Simulation summary

## F_O defect in amorphous InGaZnO4 with a low mass density of 5.53 g cm⁻³, O site with Ga–O = 1.87 Å and In–O = 2.11, 2.24, 2.42 Å before defect formation, EF = E_CBM, chemical potentials from ½F2 and ½O2
HSE06 results
remark: a learned potential made the glass; not checked against measurements; one site in one model; includes a lasting rearrangement of the glass
formation energy (charge +1): -0.83 eV
formation energy (charge -1): 1.05 eV

## OH* on CO-precovered Rh(111), 6.0 CO nm⁻², supercell area of 1.01 nm²
r2SCAN+rVV10//rev-vdW-DF2 results
remark: the same calculation in rev-vdW-DF2 missed its lab check on clean surfaces; the slab's lower magnetic state isn't used
formation energy (against H2O(g) and H2(g)): -0.25 eV
change in adsorption energy from the clean surface (positive if weaker): -0.06 eV

## H interstitial at the SiO2/Si0.75Ge0.25(001) interface (Si0.75Ge0.25 strained to Si), 1.9 Å into the amorphous SiO2 from interface 2, bonded to 1 O at charge +1, bonded to 1 Si at charge -1, Fermi level at the VBM of Si0.75Ge0.25, against H2 molecules
HISS results
remark: one site in one model; a lower state of another sort isn't counted; the H stays a proton, with its electrons on the stack's own atoms; not checked against measurements
formation energy (charge 0): 1.57 eV

## SiH2CH2CHCH2 adsorbed on Si-terminated MnP-type RhSi(011) (axes b < a < c)
RPBE//rev-vdW-DF2 results
remark: the same calculation in rev-vdW-DF2 missed its lab check
formation energy (against CH4(g), SiH4(g) and H2(g)): 2.73 eV

## cyclo[C(CHC)CHCHCHCH] adsorbed on Co(0001)
RPBE//rev-vdW-DF2 results
remark: the same calculation in rev-vdW-DF2 missed its lab check
formation energy (against CH4(g) and H2(g)): 9.70 eV

## Ru(tmm) adsorbed on Ru(0001) precovered with 11.8 O per nm², 1.02 nm² cell, tmm: trimethylenemethane
optB88-vdW//rev-vdW-DF2 results
remark: the same calculation in rev-vdW-DF2 missed its lab check on clean surfaces
formation energy (against Ru(s), CH4(g) and H2(g)): 4.89 eV

## WHCl5_ads on tungsten (110)
RPBE//rev-vdW-DF2 results
remark: the same calculation in rev-vdW-DF2 missed its lab check; a pose with a barely broken bond is lower; some starts fell apart, so it may be short-lived
formation energy (against W(s), HCl(g) and H2(g)): -3.46 eV

## F on O's site in amorphous In-Ga-Zn oxide (In:Ga:Zn = 3:1:1), mean over sites, Fermi level at the conduction band minimum, against ½F2 and ½O2
HSE06 results
remark: a learned potential made the glass; not checked against measurements; the sites that gave a value needn't be typical; some sites trap no further electrons; some of its traps are shallow in r2SCAN, and may ionise in a larger cell
formation energy (charge -1): 0.65 eV